First-principles data

Crystal  Case  Theory  Remark  Isotropic ¹⁴N hyperfine coupling a [MHz]  Axial ¹⁴N hyperfine coupling b (A∥ = a + 2b) [MHz]
2H-aluminium nitride  germanium replacing aluminum adjacent to sulfur replacing nitrogen (GeAl–SN), charge +1, spin 1/2, about Cs symmetry, nucleus: N with 3 Al at 1.89 to 1.91 Å and 1 Ge at 1.91 Å, 1.91 Å from the atom with the most spin  r²SCAN on HSE06 geometries  this charge is never the stable one; in a test radical the isotropic part was over 25% off the all-electron value  44.1  4.67